Computed values

Calculations on α-Ga2O3 (R-3c) with Ti on 6.25% of the Ga sites (2.6×10²¹ cm⁻³) (periodic array of neutral dopants, at the undoped r2SCAN lattice, site symmetry 1, no spin-orbit coupling) with LAK on r²SCAN geometries (remark: not checked against measurements; another form is close in energy, and other methods may prefer it) yield a calculated average majority-spin Ti d-level energy in the gap above the valence-band edge of 3.87 eV, a calculated E$_{min}$(Ti d, majority spin, gap) − E$_{VBM}$ of 3.86 eV, a calculated E$_{top}$ of the majority-spin Ti d gap level − E$_{VBM}$ of 3.88 eV, an occupancy of the majority-spin in-gap Ti d level of 100 % and a percentage of the majority-spin Ti d level in the gap residing on Ti of 88 %.